DFT results

Within r2SCAN-D4/SMD//B3LYP-D4 with no outer waters and a literature proton hydration energy, the loss of H⁺ from [Sc(C2O4)(H2O)5]⁺ to give [Sc(C2O4)(OH)(H2O)4] in water (ligand, in any protonation state: oxalate) (remark: the same calculation in ωB97M-V/SMD missed its lab check; the method's mean absolute error on like measurements is 4.0 log units) is found to have an acid ionization constant (pK_a) at 25 °C of 3.4.
the reaction [Pd(C2H8N2)(H2O)2]²⁺ ⇌ [Pd(C2H8N2)(OH)(H2O)]⁺ + H⁺ in aqueous solution (ligand, in any protonation state: ethylenediamine) was studied in ωB97M-V/SMD//B3LYP-D4 with no outer waters and a literature proton hydration energy (remark: this method missed its lab check; the method's mean absolute error on like measurements is 4.1 log units), where its acid ionization constant (pK_a) at 25 °C equals 3.0 and its standard reaction free energy ΔG° at 25 °C equals 17.1 kJ/mol.